DFT results

Task: estimate the rev-vdW-DF2 result for boron interstitial in the subsurface region of W(110) (B in its lowest-energy position at depths up to 2.15 Å, 1.8 atoms nm⁻²).
Answer: maximum displacement of the host atoms 0.79 Å and energy penalty for host lattice deformation 2.15 eV

Q: What does rev-vdW-DF2 give for the transition state for diffusion of F into the Si-terminated C49-TiSi2(021) surface (axes a < c < b, 1.2 F atoms/nm², between its most stable site up to 2.37 Å deep and that 2.37 to 4.73 Å deep) (remark: the real surface would probably be partly covered by its own adatoms)?
A: The maximum displacement of the host atoms is 0.78 Å and the energy penalty for host lattice deformation is 2.14 eV.

Task: estimate the rev-vdW-DF2 result for the transition state for diffusion of P into the Si-terminated TaSi2(10-12) surface (1.0 P atoms/nm², between its most stable site up to 2.15 Å deep and that 2.15 to 4.3 Å deep) (remark: the saddle leads to a state with a displaced host atom).
Answer: maximum displacement of the host atoms 0.87 Å and energy penalty for host lattice deformation 4.31 eV

Q: What does rev-vdW-DF2 give for subsurface H interstitial in tetragonal MoSi2(110), Mo/Si-terminated (least strongly bound atom of the H adlayer (9.3 nm⁻², 5 per cell), lowest-energy site at a depth of up to 2.15 Å, other adatoms remaining on the surface)?
A: The max. host atom displacement (combined effect of all H in the cell) is 0.54 Å and the substrate distortion energy E_dist per cell from all hydrogen atoms combined is 0.68 eV.

Task: estimate the rev-vdW-DF2 result for the P penetration TS at TiSi(210) (Si/Ti-terminated) (axes b < c < a, 1.0 P atoms/nm², between its most stable site on the surface and that up to 2.15 Å deep) (remark: the saddle leads to a state with a displaced host atom).
Answer: maximum displacement of the host atoms 0.46 Å and energy penalty for host lattice deformation 1.62 eV

Task: estimate the rev-vdW-DF2 result for subsurface oxygen occupying an interstitial position in Al-terminated NiAl(100) (least strongly bound atom of the O adlayer (4.5 nm⁻², 3 per cell), lowest-energy site at a depth of up to 2.15 Å, other adatoms remaining on the surface) (remark: the layer reconstructs the surface, and other reconstructions may be lower; a host atom moved far off its site).
Answer: max. host atom displacement (combined effect of all O in the cell) 2.07 Å and substrate distortion energy E_dist per cell from all oxygen atoms combined 1.72 eV

Task: estimate the rev-vdW-DF2 result for subsurface interstitial H under the Mo(100) surface (1.3 H atoms/nm², most stable site 2.15 to 4.3 Å deep).
Answer: maximum displacement of the host atoms 0.12 Å and energy penalty for host lattice deformation 0.22 eV

Task: estimate the rev-vdW-DF2 result for the TS for inward diffusion of N at Cu(100) (3 N adatoms per cell (5.1 per nm²), the least tightly bound one between its lowest-energy adsorbed and absorbed (up to 2.15 Å deep) states, the rest staying on the surface).
Answer: max. host atom displacement (combined effect of all N in the cell) 1.25 Å and substrate distortion energy E_dist per cell from all nitrogen atoms combined 1.54 eV